Calculated properties

gas-phase oxidative-addition pathway from Co(CO)₃ + H₂O to CoH(OH)(CO)₃ by ωB97M-V//ωB97X-D3(BJ) (remark: this method missed its lab check on transition metals' reaction enthalpies) => reaction enthalpy at 298 K 35.0 kJ/mol, Gibbs energy of reaction at 100 °C and 1 bar 84.3 kJ/mol, Gibbs energy of reaction at 200 °C and 1 bar 97.7 kJ/mol, Gibbs energy of reaction at 300 °C and 1 bar 111.0 kJ/mol, Gibbs energy of reaction at 400 °C and 1 bar 124.1 kJ/mol
the gas-phase oxidative addition MoHCp(CO)2 + NH3 → MoH2(NH2)Cp(CO)2 by ωB97X-D3(BJ) (remark: a species has a lower, rearranged form) => N-H distance (broken bond, in the product) 2.39 Å, N-H Mayer bond order (broken bond, in the product) 0.02, Mo-N distance (new bond in the product) 2.10 Å, Mo-N Mayer bond order (new bond in the product) 0.99, Mo-H distance (new bond in the product) 1.68 Å, Mo-H Mayer bond order (new bond in the product) 0.85
asymmetric 40.5° grain boundary (5 -14 3)/(-5 -13 6) (Σ23) in L12 Al3Sc by DFT-r2SCAN (remark: not checked against measurements) => grain boundary energy 1.17 J/m²
O/TiN(111) (1 ML in bulk-continuation N sites, 1/3 of the O present as OH), O atom (bonded to Ru) of intact adsorbed RuO4, coverage 1.08 per nm² by PBEsol ΔSCF on r2SCAN+rVV10 geometries (remark: its lab check passed, but had no case like this; an idealized termination; partly dissociated, with a bond stretched by over 18%; a bond of the surface opens; a charge-transfer final state, so the main line may lie higher) => core-level O 1s binding energy (from the Fermi level, calibrated to one measured line) 530.38 eV
C₂H₂* on B-precovered Ir(111), 23.3 B nm⁻², 1.03 nm² cell by rev-vdW-DF2 (remark: the surface itself rearranges; the layer rearranges into a higher form than its reference, and a lower one may exist; the search may have missed a lower arrangement of the layer) => net Bader charge on the adsorbate -2.32 e, work function change on adsorption -0.44 eV, highest harmonic wavenumber of the adsorbate 3115 cm-1
HfO₂ (amorphous), reaction Hf-O + H2O → Hf-OH + H-O of one molecule with one Hf-O bond, at the bond with the lowest transition state found by r2SCAN+rVV10 (remark: barely checked against measurements; a learned potential made the glass; probably about 0.2 eV too low, to judge by coupled cluster on molecules; the search is unsure in glasses with a metal; the molecule may have easier ways to react; the attacked bond doesn't fully break) => activation barrier (from the molecule's lowest state beside the bond) 0.21 eV
Si-N bond-breaking reaction in wet etching of silicon nitride by aqueous H₃PO₄ plus H₃O⁺ (cluster model SiF₃-N(SiH₃)₂), 3 further explicit waters, etchant at 1 mol/L, its parts already together, associative path by PBE0-D3(BJ)/SMD//B3LYP-D4 (remark: this method missed its lab check) => Gibbs energy of the reactant complex relative to the separated reactants (25 °C) 29.9 kJ/mol, Gibbs energy of the first transition state relative to the separated reactants (Si-O forms, 25 °C) 36.4 kJ/mol, Gibbs energy of the first intermediate relative to the separated reactants (adduct, 25 °C) 21.8 kJ/mol, Gibbs energy of the second transition state relative to the separated reactants (H transfer, 25 °C) 31.9 kJ/mol, Gibbs energy of the second intermediate relative to the separated reactants (adduct, 25 °C) 14.0 kJ/mol, Gibbs energy of the third transition state relative to the separated reactants (Si-N breaks, 25 °C) 29.8 kJ/mol
silicon [#227], substitutional Sn on the Si site at the interstitial-type Frank partial dislocation, Burgers vector 1/3⟨111⟩, line along ⟨110⟩, fault plane (111), core structure: 5/7 ring, with every atom fourfold, one defect per 15.4 Å of line by dielectric-dependent r2SCAN hybrid on r2SCAN geometries (remark: the same calculation in r2SCAN missed its lab check) => binding energy to the dislocation (positive if they attract, charge 0) 0.69 eV
amorphous HfO₂ on an amorphous InGaZn₄O₇ substrate, Hf atom (bonded to 6 O at 1.98 to 2.20 Å; 1.7 Å into the amorphous HfO2 from the interface) in a stack by PBEsol ΔSCF on HSE06 geometries (remark: atoms' shifts narrowly missed their lab check; one small model of the interface; the frozen core made Hf's shifts 21% too large in test molecules) => core-level Hf 4f binding-energy shift (relative to the mean line inside the amorphous HfO2) -0.09 eV, initial-state part of the Hf 4f shift (relative to the mean line inside the amorphous HfO2) -0.10 eV, final-state (screening) part of the Hf 4f shift (relative to the mean line inside the amorphous HfO2) 0.01 eV
interstitial H in amorphous In-Zn oxide (In:Zn = 2:1), 168-atom sample no. 5 by DFT-HSE06 (remark: a learned potential made the glass; not checked against measurements; the RPA puts such levels lower in energy) => transition level below conduction band (+1/-1, between each charge's most stable site, counting only the hydride at -1) -1.12 eV
gas-phase dissociation SbH2(NHMe) → SbH2 + NHMe by PBE0-D3(BJ)//ωB97X-D3(BJ) (remark: not checked against measurements) => bond dissociation energy at 0 K 2.21 eV
β-Si₃N₄(0001) surface with 6.0 NH₂ and 6.0 NH groups per nm², etch step (*N)2(*NH)SiF + HCOOH(g) → (*N)2SiF(OCHO)···*NH2 (HCOOH adding across the Si-N back bond (to *NH)), 1.50 nm² cell by r2SCAN+rVV10 => zero-point correction to the activation barrier (from the adsorbed state) 0.02 eV, zero-point correction to the transition-state energy (relative to the separated reactants) 0.03 eV, zero-point correction to the adsorption energy before reaction 0.01 eV, zero-point correction to the reaction energy (from the separated reactants to the product) 0.04 eV
a single Ru adatom on Cu(100) with Ta in a quarter of its top layer by DFT-PBEsol (remark: the same calculation in r2SCAN+rVV10 missed its lab check on metal adatoms; the adatom is metastable, as it's lower once it enters or rearranges the surface; the adatom is partly embedded, or the surface buckles under it; the added element's arrangement is assumed) => adsorption energy from the free atom (negative if bound) -7.437 eV
bare Ru(0001) versus β-Si3N4(0001) with 6.0 OH and 6.0 NH per nm², initial uptake of tricarbonyl(trimethylenemethane)ruthenium after the inhibitor acetylacetone (enol) (100 Pa; a full layer wherever it stays), precursor at 10 Pa by transition-state theory on optB88-vdW//r2SCAN+rVV10 (no better than guessing on published processes) (remark: r2SCAN+rVV10 missed its lab check on sticking probabilities; first steps on ideal surfaces, not a film's selectivity; the slab has a lower form; this approach missed its lab check on selectivity; uptake on Ru(0001) is rough; uptake on hydroxylated Si3N4 may be too low) => log10 of the uptake rate on Ru(0001) over that on hydroxylated Si3N4 (150 °C) 3.5
Ge₃LaRu [#107] by DFT-r2SCAN => lattice constant a 4.434 Å, lattice constant c 10.149 Å
amorphous In-Ga-Zn oxide (In:Ga:Zn = 3:2:1), O atom (neighbours Ga at 1.80 Å (which has 5 O), Zn at 2.03 Å (5 O), In at 2.11 Å (6 O)), defect-free, quenched sample 2 by r2SCAN ΔSCF (remark: not checked against measurements; a learned potential made the glass) => core-level O 1s binding-energy shift (relative to its element's mean in the defect-free film) -0.75 eV
tetragonal polymorph of ZrO₂ (P42/nmc) with germanium replacing 6.25% of the host cations, clamped to the polar phase's (111) plane at 0% biaxial strain, in its own lowest orientation, one quasi-random Zr30Ge2O64 cell by DFT (LDA) (remark: the same calculation in r2SCAN+rVV10 missed its lab check) => energy relative to the polar Pca21 film -28.4 meV per formula unit
free-OH-terminated a-SiO₂ with 4.1 HF/nm² adsorbed (rearranged structure), 1.45 nm² cell by r2SCAN+rVV10 (remark: a rebuilt layer, which a real surface needn't reach; from a provisional projection; one patch of a glass that a learned potential made) => mean ICOHP of the intact back bonds to O before the modification (lifted surface Si bonded to 1 F of the added atoms) -8.87 eV, mean ICOHP of the intact back bonds to O after the modification (lifted surface Si bonded to 1 F of the added atoms) -8.99 eV
atomic W adsorbed on Si-terminated tetragonal WSi2(112) by rev-vdW-DF2 (remark: this method missed its lab check) => formation energy (against W(s)) 1.45 eV
vacant O site in amorphous In–Ga–Zn oxide (In:Ga:Zn = 2:1:2), mean over samples, Fermi level at the conduction band minimum, against ½O2 by HSE06 (relaxed in HSE06) (remark: a learned potential made the glass; not checked against measurements) => lowest formation energy plus long-range migration barrier (charge +2) 3.21 eV
a free-standing (001) film of 6 cation layers cut from θ (C2/m) Al2O3, indexed on a 11.8 × 2.9 × 5.6 Å cell, 2×1 cell, with 1 H2O taken up on each face per 34 Å² cell by one-shot HSE06 on r2SCAN+rVV10 orbitals and geometries (remark: this method missed its lab check; sensitive to the arrangement of H; the k-mesh can miss a band edge) => ionisation energy (from the bulk band edge, mean of both faces) 7.84 eV
atomic zinc adsorbed as a layer on W(110), 1.14 nm² cell by optB88-vdW//rev-vdW-DF2 (remark: not checked against measurements; at best metastable in rev-vdW-DF2; lies above a mixture of thinner and denser layers in rev-vdW-DF2) => mean adsorption energy per adsorbate (negative if bound) (14.9 per nm²) -1.59 eV
α-tin monoxide [#129], hydrogen-hydrogen pair (Hᵢ–Hᵢ), charge +2, atom: O with 1 H at 0.99 Å, 3 Sn at 2.21 to 2.72 Å and 1 O at 2.72 Å, 1.0 Å from the defect by HSE06 ΔSCF on r2SCAN geometries (remark: such values missed their lab check) => core-level O 1s binding-energy shift (relative to the perfect crystal) 1.89 eV
bare Ru(0001), reaction SiH(NMe2)3 → Si(NMe2)3* + H* (SiH(NMe2)3 = tris(dimethylamino)silane) at a full inhibitor layer of (dimethylamino)trimethylsilane (bound by SiMe3(NMe2) → SiC5H14N* + ½ H2; 1.9 per nm²), 1.57 nm² cell, gas at 10 Pa by transition-state theory on r2SCAN+rVV10 (remark: not checked against measurements; from a constrained structure, not a true saddle; the inhibitors move aside, over an unknown barrier; the top may be a constrained point on the way into the layer; with estimated vibrations) => log10 of the net rate per site in s⁻¹, ignoring competing reactions (150 °C) -6.3, log10 of the net rate per site in s⁻¹, ignoring competing reactions (250 °C) -5.6, log10 of the net rate per site in s⁻¹, ignoring competing reactions (350 °C) -5.0